DFT results

Lu3NiGa5 (No. 189), cell and coordinates from the r²SCAN meta-GGA; HSE06 + Boltzmann transport with a constant relaxation time (remark: the same calculation in r2SCAN missed its lab check on Hall coefficients for a constant mean free path; the mean Hall coefficient's sign depends on the scattering that is assumed); ordinary weak-field Hall coefficient at 295 K (negative if electron-like) (field along a) 6.75 ×10⁻¹⁰ m³/C; ordinary weak-field Hall coefficient at 295 K (negative if electron-like) (field along c) -1.57 ×10⁻¹⁰ m³/C; ordinary weak-field Hall coefficient at 295 K (negative if electron-like) (averaged over directions) 3.97 ×10⁻¹⁰ m³/C
Hf2PbC (P63/mmc), r2SCAN structure; LAK + Boltzmann transport with a constant mean free path (remark: the same calculation in r2SCAN missed its lab check; so anisotropic that a polycrystal's value can lie far from the mean); ordinary weak-field Hall coefficient at 295 K (negative if electron-like) (field along a) -1.20 ×10⁻¹⁰ m³/C; ordinary weak-field Hall coefficient at 295 K (negative if electron-like) (field along c) -1.21 ×10⁻¹⁰ m³/C; ordinary weak-field Hall coefficient at 295 K (negative if electron-like) (averaged over directions) -1.20 ×10⁻¹⁰ m³/C
Ni2GeP (No. 57), DFT structure at the r2SCAN level, a axis longest and c shortest; LAK + Boltzmann transport with a constant relaxation time (remark: the same calculation in r2SCAN missed its lab check on Hall coefficients for a constant mean free path); ordinary weak-field Hall coefficient at 295 K (negative if electron-like) (field along a) 0.823 ×10⁻¹⁰ m³/C; ordinary weak-field Hall coefficient at 295 K (negative if electron-like) (field along b) 0.167 ×10⁻¹⁰ m³/C; ordinary weak-field Hall coefficient at 295 K (negative if electron-like) (field along c) -1.30 ×10⁻¹⁰ m³/C; ordinary weak-field Hall coefficient at 295 K (negative if electron-like) (averaged over directions) -0.104 ×10⁻¹⁰ m³/C
YRhGe (No. 62), geometry optimized at the r²SCAN level, axis convention b < a < c; PBEsol + Boltzmann transport with a constant relaxation time (remark: the same calculation in r2SCAN missed its lab check on Hall coefficients for a constant mean free path); ordinary weak-field Hall coefficient at 295 K (negative if electron-like) (field along a) 1.94 ×10⁻¹⁰ m³/C; ordinary weak-field Hall coefficient at 295 K (negative if electron-like) (field along b) 2.07 ×10⁻¹⁰ m³/C; ordinary weak-field Hall coefficient at 295 K (negative if electron-like) (field along c) -3.09 ×10⁻¹⁰ m³/C; ordinary weak-field Hall coefficient at 295 K (negative if electron-like) (averaged over directions) 0.306 ×10⁻¹⁰ m³/C